DFT-r2SCAN run on NiPd4Pt2 [Cmmm] finished: sizes of spin moments (with spin-orbit coupling, Ni) = 1.10 μB, sizes of spin moments (with spin-orbit coupling, Pt) = 0.09 μB, net spin moment (with spin-orbit coupling) = 2.14 μB per formula unit
r²SCAN+rVV10 run on UOBr [No. 166] finished: sizes of spin moments (with spin-orbit coupling, U) = 2.01 μB
DFT-r2SCAN run on La2ScSn2 [No. 127] finished: sizes of spin moments (with spin-orbit coupling, Sc) = 0.21 μB, net spin moment (with spin-orbit coupling) = 0.63 μB per formula unit
r²SCAN+U run on Ra2FeThO6 [Fm-3m] finished: sizes of spin moments (with spin-orbit coupling, Fe) = 3.72 μB, net spin moment (with spin-orbit coupling) = 4.03 μB per formula unit
DFT-r2SCAN run on CoNi2PtN [No. 123] finished: sizes of spin moments (with spin-orbit coupling, Co) = 1.78 μB, sizes of spin moments (with spin-orbit coupling, Ni) = 0.51 μB, sizes of spin moments (with spin-orbit coupling, Pt) = 0.30 μB, net spin moment (with spin-orbit coupling) = 3.20 μB per formula unit
r²SCAN+rVV10 run on Ba3BiN2 [Cmcm] finished: sizes of spin moments (with spin-orbit coupling, N) = 0.20 μB
DFT-r2SCAN run on Fe5NiIr6 [Cmmm] finished: sizes of spin moments (with spin-orbit coupling, Fe) = 3.32 μB, sizes of spin moments (with spin-orbit coupling, Ni) = 0.98 μB
DFT-r2SCAN run on MnPt5 [C2/m] finished: sizes of spin moments (with spin-orbit coupling, Mn) = 4.08 μB
DFT-r2SCAN run on InCmS3 [Pmc21] finished: sizes of spin moments (with spin-orbit coupling, Cm) = 6.55 μB
r²SCAN+rVV10 run on CsGdHgTe3 [No. 63] finished: sizes of spin moments (with spin-orbit coupling, Gd) = 7.00 μB
r²SCAN+U run on Na2FeOsO6 [No. 12] finished: sizes of spin moments (with spin-orbit coupling, Fe) = 3.93 μB, sizes of spin moments (with spin-orbit coupling, Os) = 0.34 μB, net spin moment (with spin-orbit coupling) = 4.05 μB per formula unit
DFT-r2SCAN run on Ba2Cu2PtO6 [R-3m] finished: sizes of spin moments (with spin-orbit coupling, Cu) = 0.48 μB
r²SCAN+U run on Cs2PuCl5 [No. 62] finished: sizes of spin moments (with spin-orbit coupling, Pu) = 4.51 μB, net spin moment (with spin-orbit coupling) = 4.85 μB per formula unit
DFT-r2SCAN run on Cs3Te2OF10 [I4/mmm] finished: sizes of spin moments (with spin-orbit coupling, O) = 0.19 μB
DFT-r2SCAN run on RhIrPt6 [C2/m] finished: sizes of spin moments (with spin-orbit coupling, Rh) = 0.73 μB, sizes of spin moments (with spin-orbit coupling, Ir) = 0.33 μB, net spin moment (with spin-orbit coupling) = 2.14 μB per formula unit
DFT-r2SCAN run on Na2HfReO6 [No. 87] finished: sizes of spin moments (with spin-orbit coupling, Re) = 0.07 μB, net spin moment (with spin-orbit coupling) = 0.17 μB per formula unit
r²SCAN+rVV10 run on KAm2Cl8 [No. 2] finished: sizes of spin moments (with spin-orbit coupling, Am) = 5.18 μB, net spin moment (with spin-orbit coupling) = 10.70 μB per formula unit
r²SCAN+U+rVV10 run on PbFe2Cl8 [No. 12] finished: sizes of spin moments (with spin-orbit coupling, Fe) = 3.87 μB, sizes of spin moments (with spin-orbit coupling, Cl) = 0.14 μB
DFT-r2SCAN run on Ba2Mn2PuN6 [No. 166] finished: sizes of spin moments (with spin-orbit coupling, Mn) = 1.17 μB, sizes of spin moments (with spin-orbit coupling, Pu) = 3.31 μB, sizes of spin moments (with spin-orbit coupling, N) = 0.16 μB
r²SCAN+U run on CsBaPuBr6 [No. 163] finished: sizes of spin moments (with spin-orbit coupling, Pu) = 4.65 μB, net spin moment (with spin-orbit coupling) = 4.86 μB per formula unit
r²SCAN+rVV10 run on LiTlTcBr6 [No. 163] finished: sizes of spin moments (with spin-orbit coupling, Tc) = 2.16 μB
r²SCAN+U run on FrCr(SeO4)2 [R-3] finished: sizes of spin moments (with spin-orbit coupling, Cr) = 2.44 μB, net spin moment (with spin-orbit coupling) = 3.00 μB per formula unit
r²SCAN+rVV10 run on Fr2CuCrSe4 [No. 70] finished: sizes of spin moments (with spin-orbit coupling, Cr) = 1.62 μB, net spin moment (with spin-orbit coupling) = 1.02 μB per formula unit
r²SCAN+U run on MnPaAsO6 [No. 163] finished: sizes of spin moments (with spin-orbit coupling, Mn) = 4.34 μB
DFT-r2SCAN run on Ti2FePdBi2 [No. 122] finished: sizes of spin moments (with spin-orbit coupling, Ti) = 0.81 μB, sizes of spin moments (with spin-orbit coupling, Fe) = 1.98 μB
DFT-r2SCAN run on CuPt2RhO6 [No. 65] finished: sizes of spin moments (with spin-orbit coupling, Cu) = 0.58 μB, sizes of spin moments (with spin-orbit coupling, Rh) = 0.31 μB, net spin moment (with spin-orbit coupling) = 1.39 μB per formula unit
DFT-r2SCAN run on ordered Na1.5Li0.5NpO3 [No. 2] finished: sizes of spin moments (with spin-orbit coupling, Np) = 2.45 μB
DFT-r2SCAN run on Hf2Zr8Ti [C2/m] finished: sizes of spin moments (with spin-orbit coupling, Ti) = 1.41 μB
DFT-r2SCAN run on UPu4S10 [No. 87] finished: sizes of spin moments (with spin-orbit coupling, U) = 1.26 μB, sizes of spin moments (with spin-orbit coupling, Pu) = 4.07 μB, sizes of spin moments (with spin-orbit coupling, S) = 0.13 μB, net spin moment (with spin-orbit coupling) = 17.29 μB per formula unit
DFT-r2SCAN run on CsCuHgF6 [No. 74] finished: sizes of spin moments (with spin-orbit coupling, Cu) = 1.15 μB
DFT-r2SCAN run on VRhPt14 [No. 123] finished: sizes of spin moments (with spin-orbit coupling, V) = 1.39 μB, sizes of spin moments (with spin-orbit coupling, Rh) = 0.43 μB, net spin moment (with spin-orbit coupling) = 0.75 μB per formula unit
DFT-r2SCAN run on Cs2NaHgF6 [No. 225] finished: sizes of spin moments (with spin-orbit coupling, Hg) = 0.29 μB, net spin moment (with spin-orbit coupling) = 0.97 μB per formula unit